Computed values

rev-vdW-DF2 gives the band of the Si-H stretch of SiH3 bonded to Ge (2 modes per cell) at the reacting site after the step Si2H6(g) → SiH3* + SiH3* (at two bonded surface atoms (bare Ge and bare Ge)) on otherwise H-covered Si(110) (1.3 nm² cell) (remark: not checked against measurements; the product may have lower forms) an infrared intensity I_⊥ (per cell, field perpendicular to the surface plane) of 0.1 km/mol. r²SCAN+rVV10 gives the band of the Si-O stretch of O bonded to Hf and Si (one mode per cell) at the reacting site before the step O-H* + O-Hf(NEtMe)3* → (O)2Hf(NEtMe)2* + HNEtMe (earlier: Hf(NEtMe)4 binds at O-H and loses NEtMe as HNEtMe) on SiO2 (amorphous, surface OH: 4.1 nm⁻²) (cell area 1.5 nm²) (remark: not checked against measurements; one small patch, and a learned potential made the glass) an infrared intensity I_⊥ (per cell, field perpendicular to the surface plane) of 250 km/mol. rev-vdW-DF2 predicts that the band of the antisymmetric N-H stretch of hydrogen-bonded NH2 bonded to Si (the lower in wavenumber of 2 such; 3 modes per cell) at the reacting site after the step N-MoF5* + N2H4 → N-MoF4(NHNH2)* + HF (earlier: MoF6 binds at N-H and loses F as HF; one surface proton had also moved) on β-Si3N4(0001) covered with NH2 (6.0 nm⁻²) and NH (6.0 nm⁻²) (cell area 1.5 nm²) (remark: not checked against measurements; the product may have lower forms) has an infrared intensity I_⊥ (per cell, field perpendicular to the surface plane) of 38 km/mol.